## scission by aqueous HF2⁻ of the Ti–N bond in a Ti(OH)3-NHTi(OH)3 cluster modeling the oxidized surface of titanium nitride, 3 additional explicit water molecules, 1 M etchant, pathway in which the metal first binds the incoming group
LC-ωPBE-D3(BJ)/SMD//B3LYP-D4 results
remark: this method missed its lab check; includes the metal's uptake of water; the metal may hold too few waters; forms with a further bridge, which can be much lower, were left out
G_rel of the reactant complex (RC) at 25 °C, with the infinitely separated reactants set to zero: -24.0 kJ/mol
Gibbs energy of activation Δ‡G for TS1 measured from the isolated reactants (formation of the Ti-F bond, 25 °C): -11.1 kJ/mol
ΔG for forming the first intermediate, with the bond unbroken and a new non-water ligand on the metal, from the separate reactants at 25 °C: -54.0 kJ/mol
TS3 free energy vs. free reactants (Ti-N bond rupture, 25 °C): -60.1 kJ/mol

## scission of the boron–oxygen bond of B(OH)F-OSi(OH)3, a cluster model of borosilicate glass, by HF2⁻ accompanied by NH4⁺ in water, 3 more waters included explicitly, 1 mol dm⁻³ etchant with its components already associated, proceeds associatively
ωB97M-V/SMD//B3LYP-D4 results
remark: this method missed its lab check
G_rel of the reactant complex (RC) at 25 °C, with the infinitely separated reactants set to zero: 4.9 kJ/mol
Gibbs energy of activation Δ‡G for TS1 measured from the isolated reactants (formation of the B-F bond, 25 °C): 21.3 kJ/mol
Gibbs free energy of the first intermediate (adduct) relative to the separated reactants at 25 °C: -21.2 kJ/mol
Gibbs energy ΔG of transition state 2 (transfer of hydrogen) relative to the infinitely separated reactants at 25 °C: 8.4 kJ/mol
relative free energy at 25 °C of the adduct formed as the second intermediate, with the sum of the isolated reactants set to zero: 6.4 kJ/mol
ΔG of the product complex vs. separated reactants (25 °C): -40.3 kJ/mol

## Si(OH)3-Ge(GeH3)3 + H2O2 reaction in water (Si–Ge bond oxidation, cluster model of SiGe), 1 M etchant, +3 explicit H2O, multi-step oxidation
ωB97M-V/SMD//B3LYP-D4 results
remark: this method missed its lab check
G_rel of the reactant complex (RC) at 25 °C, with the infinitely separated reactants set to zero: 12.5 kJ/mol
free energy of the adduct intermediate relative to the isolated reactants at 25 °C: 71.1 kJ/mol
free energy of the second transition state (formation of the Ge-O bond, cleavage of the Si-Ge and O-O bonds and hydrogen transfer) with respect to the isolated reactants at 25 °C: 87.5 kJ/mol
ΔG of the product complex vs. separated reactants (25 °C): -445.5 kJ/mol

## wet-etch reaction in which aqueous OH⁻ breaks the Si-Si bond of silicon modeled as a SiH(SiH3)2-SiH3 cluster, 1 M etchant, 2 more waters treated explicitly, associative channel
PBE0-D3(BJ)/SMD//B3LYP-D4 results
remark: this method missed its lab check
G_rel of the reactant complex (RC) at 25 °C, with the infinitely separated reactants set to zero: 31.7 kJ/mol
Gibbs energy of activation Δ‡G for TS1 measured from the isolated reactants (formation of the Si-O bond, 25 °C): 44.7 kJ/mol
Gibbs free energy of the first intermediate (adduct) relative to the separated reactants at 25 °C: 25.6 kJ/mol
ΔG(TS2, Si–Si cleavage) vs. separated reactants at 25 °C: 52.5 kJ/mol
relative free energy of the bond-cleaved second intermediate bearing a new group on its center (25 °C, sum of isolated reactants set to zero): 42.8 kJ/mol
Gibbs free energy change at 25 °C from the isolated reactants to the third transition state (transfer of hydrogen): 41.2 kJ/mol

## the aqueous cleavage of the Ti-O bond of Ti(OH)2F-OTi(OH)3 (a cluster model of TiO2) by water, 3 further explicit waters, in pure water, hydrolysis
PBE0-D3(BJ)/SMD//B3LYP-D4 results
remark: this method missed its lab check; includes the metal's uptake of water; the metal may hold too few waters; forms with a further bridge, which can be much lower, were left out
G_rel of the reactant complex (RC) at 25 °C, with the infinitely separated reactants set to zero: -4.2 kJ/mol
ΔG of the product complex vs. separated reactants (25 °C): 29.3 kJ/mol

## acidic hydrolysis of Si(SiH3)3–Br (a cluster model for Si after halogen-based etching) at its Si–Br bond by H3O⁺ in water, 1 M etchant, 4 more waters treated explicitly, associative channel
LC-ωPBE-D3(BJ)/SMD//B3LYP-D4 results
remark: this method missed its lab check; probably too high, as the hydronium must stay beside the bond
G_rel of the reactant complex (RC) at 25 °C, with the infinitely separated reactants set to zero: 31.2 kJ/mol
free energy of the adduct intermediate relative to the isolated reactants at 25 °C: 39.3 kJ/mol
ΔG of the product complex vs. separated reactants (25 °C): 47.9 kJ/mol

## Si–Si bond oxidation by H2O2 in the presence of HF in water (SiF3-SiH3 cluster model of Si), 3 additional explicit water molecules, 1 M preassociated etchant, stepwise oxidation
PBE0-D3(BJ)/SMD//B3LYP-D4 results
remark: this method missed its lab check
G_rel of the reactant complex (RC) at 25 °C, with the infinitely separated reactants set to zero: 31.9 kJ/mol
Gibbs activation energy ΔG‡ of TS1 measured from the separate reactants (2 H transfers with formation of the Si-O bond, 25 °C): 33.4 kJ/mol
free energy of the adduct intermediate relative to the isolated reactants at 25 °C: 29.1 kJ/mol
Gibbs energy of the second transition state relative to the separated reactants (2 Si-O bonds form, Si-Si breaks, O-O breaks and H transfer, 25 °C): 50.1 kJ/mol
ΔG of the product complex vs. separated reactants (25 °C): -526.1 kJ/mol

## aqueous Ge(SiH3)3-OH + F⁻ reaction (Ge–O cleavage, SiGe cluster model), 1 M etchant, 3 more waters treated explicitly, associative channel
ωB97M-V/C-PCM//B3LYP-D4 results
remark: this method missed its lab check
G_rel of the reactant complex (RC) at 25 °C, with the infinitely separated reactants set to zero: 26.1 kJ/mol
Gibbs free energy of the first intermediate (adduct) relative to the separated reactants at 25 °C: 32.4 kJ/mol
relative free energy at 25 °C of the adduct formed as the second intermediate, with the sum of the isolated reactants set to zero: 68.4 kJ/mol
ΔG of the product complex vs. separated reactants (25 °C): 75.6 kJ/mol

## aqueous oxidation of the Si-Si bond of SiH(OSiH3)(SiH3)-SiH3 (a cluster model of silicon's native oxide) by ClO⁻, one-step oxidation pathway at c_etchant = 1 M, model with 3 additional explicit H₂O
r²SCAN-D4/SMD//B3LYP-D4 results
remark: this method missed its lab check
G_rel of the reactant complex (RC) at 25 °C, with the infinitely separated reactants set to zero: 33.7 kJ/mol
Gibbs energy of the transition state relative to the separated reactants (2 Si-O bonds form, Si-Si breaks and O-Cl breaks, 25 °C): 41.9 kJ/mol
ΔG of the product complex vs. separated reactants (25 °C): -456.6 kJ/mol

## GeH2(OH)-SnH3 + H2O2 reaction in water (Ge–Sn bond oxidation, cluster model of GeSn), 1 M etchant, +3 explicit H2O, multi-step oxidation
ωB97M-V/C-PCM//B3LYP-D4 results
remark: this method missed its lab check
G_rel of the reactant complex (RC) at 25 °C, with the infinitely separated reactants set to zero: 26.0 kJ/mol
Gibbs activation energy ΔG‡ of TS1 measured from the separate reactants (2 H transfers with formation of the Ge-O bond, 25 °C): 105.6 kJ/mol
free energy of the adduct intermediate relative to the isolated reactants at 25 °C: 99.3 kJ/mol
ΔG(TS2) vs. separated reactants (Sn–O forming, Ge–Sn and O–O breaking, 25 °C): 130.0 kJ/mol
ΔG of the product complex vs. separated reactants (25 °C): -335.7 kJ/mol

## Hf–O bond cleavage in Hf(OH)3-OHf(OH)3 (a cluster model of HfO2) by H3PO4 in aqueous solution, 1 more explicit water molecule(s), etchant 1 M, mechanism in which the metal first takes up the new group
PBE0-D3(BJ)/SMD//B3LYP-D4 results
remark: this method missed its lab check; includes the metal's uptake of water; the metal may hold too few waters; forms with a further bridge, which can be much lower, were left out
G_rel of the reactant complex (RC) at 25 °C, with the infinitely separated reactants set to zero: -52.2 kJ/mol
ΔG for forming the first intermediate, with the bond unbroken and a new non-water ligand on the metal, from the separate reactants at 25 °C: -96.7 kJ/mol
Gibbs energy ΔG of transition state 2 (transfer of hydrogen) relative to the infinitely separated reactants at 25 °C: -79.3 kJ/mol
second-intermediate free energy referenced to the free reactants (bond not yet broken, entering group other than water bonded to the metal, 25 °C): -92.7 kJ/mol
ΔG(TS3, Hf–O formation) vs. separated reactants at 25 °C: -73.9 kJ/mol
ΔG of INT3 vs. separated reactants (bond intact, new ligand other than H2O on the metal, 25 °C): -95.2 kJ/mol

## breaking of the germanium–germanium bond in GeH2(OH)-GeH3 (a molecular model of germanium) by the OH⁻ anion with the N(CH3)4⁺ cation in water, 3 more waters included explicitly, 1 mol dm⁻³ etchant with its components already associated, proceeds associatively
r²SCAN-D4/SMD//B3LYP-D4 results
remark: this method missed its lab check
G_rel of the reactant complex (RC) at 25 °C, with the infinitely separated reactants set to zero: 0.9 kJ/mol
Gibbs energy of activation for TS1 measured from the separated reactants (Ge-O formation and H transfer, 25 °C): 31.1 kJ/mol
Gibbs free energy of the first intermediate (adduct) relative to the separated reactants at 25 °C: 23.4 kJ/mol
ΔG(TS2, Ge–Ge cleavage) vs. separated reactants at 25 °C: 64.4 kJ/mol
relative free energy of the bond-cleaved second intermediate bearing a new group on its center (25 °C, sum of isolated reactants set to zero): 47.2 kJ/mol
Gibbs free energy change at 25 °C from the isolated reactants to the third transition state (transfer of hydrogen): 56.5 kJ/mol